Calculated properties

r²SCAN+rVV10 run on amorphous SiO2 with a surface OH density of 4.1 nm⁻², band of the symmetric C-H stretch of CH3 bonded to N (one mode per cell) at the reacting site after the step O-H* + (O)2Hf(NEtMe)2* → (O)3Hf(NEtMe)* + HNEtMe (earlier: Hf(NEtMe)4 binds at O-H and loses NEtMe as HNEtMe, then the grafted group loses NEtMe as HNEtMe to another O-H), 1.5 nm² supercell (remark: such values missed their lab check in r2SCAN+rVV10; one small patch, and a learned potential made the glass; the product may have lower forms) finished: harmonic wavenumber = 2974 cm-1, anharmonic wavenumber (Morse estimate) = 2839 cm-1, harmonic wavenumber with D in place of H = 2135 cm-1